We ran r2SCAN on MgNiRhZn (space group F-43m) and found that its plasma frequency is 5.41 eV, its rms Fermi velocity is 5.90 ×10⁵ m/s and its resistivity times mean free path is 11.5 ×10⁻¹⁶ Ω m². When HfPdAgZn (space group No. 216) is calculated with r2SCAN, the plasma frequency is 5.01 eV, the rms Fermi velocity is 5.36 ×10⁵ m/s and the resistivity times mean free path is 11.1 ×10⁻¹⁶ Ω m². We ran r2SCAN on Y2Au2GeSi (space group P-6m2) and found that its plasma frequency is 3.09 eV, its rms Fermi velocity is 4.38 ×10⁵ m/s, its resistivity times mean free path is 27.4 ×10⁻¹⁶ Ω m², its lowest plasma frequency is 2.72 eV, its highest plasma frequency is 3.26 eV and its resistivity times mean free path along best axis is 22.8 ×10⁻¹⁶ Ω m². When LaMg$_2$InGa (space group No. 107) is calculated with r2SCAN, the plasma frequency is 3.49 eV, the rms Fermi velocity is 6.20 ×10⁵ m/s, the resistivity times mean free path is 27.0 ×10⁻¹⁶ Ω m², the lowest plasma frequency is 2.61 eV, the highest plasma frequency is 3.86 eV and the resistivity times mean free path along best axis is 23.6 ×10⁻¹⁶ Ω m².